First-principles data

Calculations on an isolated sheet of MoTe2 (+1.2% biaxial strain in its plane) with PET-OMat-S (machine-learned potential) yield a lowest zone-center optical phonon frequency (negative if imaginary) of 114.0 cm^-1.

Calculations on antifluorite Li2O (+1.2% biaxial strain in the (110) plane) with PBEsol yield a lowest zone-center optical phonon frequency (negative if imaginary) of 421.0 cm^-1.

Calculations on orthorhombic ordered In0.5Ga0.5P0.5As0.5 in #25 with PBE yield a lowest zone-center optical phonon frequency (negative if imaginary) of 67.73 cm^-1.

Calculations on orthorhombic Co5Ge3NiSi3 in #44 with SevenNet-l3i5 (machine-learned potential) (remark: doubtful: it relaxed to a cell whose proportions differ from the given one's by over 8%) yield a lowest zone-center optical phonon frequency (negative if imaginary) of -58.53 cm^-1.

With SevenNet-0 (machine-learned potential), we obtain for trigonal ordered Ga0.5Al0.5As0.5Sb0.5 in #156 a lowest zone-center optical phonon frequency (negative if imaginary) of 62.67 cm^-1.

Calculations on tetragonal BaC2 in I4/mmm with PBEsol yield a lowest zone-center optical phonon frequency (negative if imaginary) of 152.4 cm^-1, a mean clamped-ion dielectric constant of 3.615, an orientationally averaged refractive index in the long-wavelength limit of 1.901 and an optical anisotropy Δn (n_e − n_o) of 0.143.

With MACE-MPA-0 (machine-learned potential), we obtain for omega-phase Ti (+1.6% biaxial strain in the (11-20) plane) a lowest zone-center optical phonon frequency (negative if imaginary) of 81.95 cm^-1.

Calculations on tetragonal AlIn2N4Y in #139 (at 8 GPa) with MACE-MPA-0+D3(BJ) (machine-learned potential) yield a lowest zone-center optical phonon frequency (negative if imaginary) of -308.1 cm^-1.

Calculations on 2H-S2W in #194 (-1.5% uniaxial strain along [11-20]) with rVV10 yield a lowest zone-center optical phonon frequency (negative if imaginary) of 25.28 cm^-1.

With SevenNet-0 (machine-learned potential), we obtain for orthorhombic NbO4Y in #44 a lowest zone-center optical phonon frequency (negative if imaginary) of 37.02 cm^-1.

With PBE, we obtain for monoclinic ordered CsSn2Cl2.5Br2.5 in #8 a lowest zone-center optical phonon frequency (negative if imaginary) of 26.83 cm^-1.

Calculations on fluorite-type CoSi2 in #225 (-2.25% biaxial strain in the (110) plane) with PET-MAD-S 1.6 (machine-learned potential) yield a lowest zone-center optical phonon frequency (negative if imaginary) of 307.4 cm^-1.

With PET-OMat-S (machine-learned potential), we obtain for trigonal Ag2In3 in #164 a lowest zone-center optical phonon frequency (negative if imaginary) of 48.42 cm^-1.

With PET-MAD-S 1.6 (machine-learned potential), we obtain for orthorhombic Si2TaTi in #25 a lowest zone-center optical phonon frequency (negative if imaginary) of 134.3 cm^-1.

Calculations on rhombohedral ordered Ga0.2Al0.8P0.8As0.2 in #160 (at 8 GPa) with r2SCAN yield a lowest zone-center optical phonon frequency (negative if imaginary) of 57.30 cm^-1, a mean clamped-ion dielectric constant of 7.782, an orientationally averaged refractive index in the long-wavelength limit of 2.790 and an optical anisotropy Δn (n_e − n_o) of -0.004.

With Vashishta (force field), we obtain for high quartz (O2Si) (+3% biaxial strain in the (10-10) plane) a lowest zone-center optical phonon frequency (negative if imaginary) of -82.63 cm^-1.